Calculated properties

clean (0001) facet of Ru, reaction HfCp(NMe2)3 → C11H22HfN3* + H* (by C-H scission; HfCp(NMe2)3 = (cyclopentadienyl)tris(dimethylamido)hafnium) at a full inhibitor layer of (dimethylamino)trimethylsilane (bound by SiMe3(NMe2) → SiC5H14N* + ½ H2; 1.9 per nm²), less one molecule per cell,, 1.57 nm² cell / rev-vdW-DF2//r²SCAN+rVV10 (remark: not checked against measurements) / TS energy relative to separated reactants -1.26 eV / ΔE‡ (from the adsorbed state) 0.41 eV / TS energy on the inhibited surface relative to that on the uninhibited surface, each at its best site 1.08 eV / reaction energy with the products still adsorbed, referenced to the separated reactants -2.13 eV
TiN(100) (clean surface), reaction MoCl5 → MoCl4* + Cl* at a full inhibitor layer of pyrrole (bound by pyrrole → C4H4N* + ½ H2; 3.9 per nm²), less one molecule per cell,, 1.78 nm² cell / r²SCAN+rVV10 (remark: not checked against measurements; from a constrained structure, not a true saddle; the inhibitors move aside, over an unknown barrier) / TS energy relative to separated reactants -3.05 eV / TS energy on the inhibited surface relative to that on the uninhibited surface, each at its best site 2.58 eV
hydroxylated (0001) face of hexagonal wurtzite ZnO with OH in bridging positions at 5.6 groups per nm², reaction O-H* + SiMe3(NMe2) → O-SiMe3* + HNMe2 (SiMe3(NMe2) = (dimethylamino)trimethylsilane), 1.08 nm² cell / r²SCAN+rVV10 (remark: this method missed its lab check on barriers; a lower path may exist; the polar slab has an unscreened field) / TS energy relative to separated reactants 0.04 eV
amorphous Al2O3 with 7.2 OH per nm², reaction O-H* + MoO2Cl2 → O-MoO2Cl* + HCl at a full inhibitor layer of butylphosphonic acid (bound by BuPO3H2 + OH* → PC4H10O3* + H2O; 5.4 per nm²), 1.11 nm² cell / ωB97M-V//r²SCAN+rVV10 (remark: not checked against measurements; from a constrained structure, not a true saddle; one patch of a glass that a learned potential made; the reference layer relaxed to a lower form; the slab has a lower form) / TS energy relative to separated reactants 4.82 eV / ΔE‡ (from the adsorbed state) 5.34 eV
clean (111) facet of Cu, reaction RuO4 → RuO3* + O* at a full inhibitor layer of pivalic acid (bound by tBuCOOH → C5H9O2* + ½ H2; 3.4 per nm²), less one molecule per cell,, 1.48 nm² cell / rev-vdW-DF2//r²SCAN+rVV10 (remark: not checked against measurements; the inhibitors move aside, over an unknown barrier) / TS energy relative to separated reactants -2.17 eV / ΔE‡ (from the adsorbed state) 0.87 eV / TS energy on the inhibited surface relative to that on the uninhibited surface, each at its best site -0.37 eV / reaction energy with the products still adsorbed, referenced to the separated reactants -2.33 eV
a-SiO₂ with a surface OH coverage of 4.1 per nm², reaction Mo(CO)6 → Mo(CO)5* + CO at a full inhibitor layer of 2,2,6,6-tetramethyl-3,5-heptanedione (enol) (bound by Hthd + OH* → C11H19O2* + H2O; 1.4 per nm²), less one molecule per cell,, 1.45 nm² cell / optB88-vdW//r²SCAN+rVV10 (remark: not checked against measurements; from a constrained structure, not a true saddle; one patch of a glass that a learned potential made; the slab has a lower form) / TS energy relative to separated reactants 0.39 eV / ΔE‡ (from the adsorbed state) 1.44 eV / TS energy on the inhibited surface relative to that on the uninhibited surface, each at its best site 0.25 eV
amorphous MgSiO3, reaction Si-O + H2O → Si-OH + H-O of one molecule with one Si-O bond, at one 1.55 Å bond picked for a low transition state, with the attacked Si bonded to 4 O, and the leaving O to 1 Si and 1 Mg at an angle of 151° to the bond / r²SCAN+rVV10 (remark: barely checked against measurements; a learned potential made the glass; other bonds change too; probably about 0.2 eV too low, to judge by coupled cluster on molecules; the search is unsure in glasses with a metal; the attacked bond doesn't fully break) / energy of the activated complex relative to the free gas and the bare glass -0.11 eV
disordered RuO₂/Ru(0001) with 3.8 OH nm⁻², a stand-in for ruthenium's native oxide, reaction O-H* + WF6 → O-WF5* + HF, 1.57 nm² cell / rev-vdW-DF2//r²SCAN+rVV10 (remark: r2SCAN+rVV10 missed its lab check on barriers; a lower path may exist; its electronic state is in doubt; one patch of a glass that a learned potential made) / TS energy relative to separated reactants -0.03 eV